Calculated properties

half-Heusler NbRhSn, uniaxially strained by +1.5% along [111], zero transverse strain / HSE06 / computed Eg: 1.33 eV
potassium fluoroselenite (No. 11), uniaxially strained by +1.6% along [100], zero transverse strain / HSE06 / computed Eg: 5.22 eV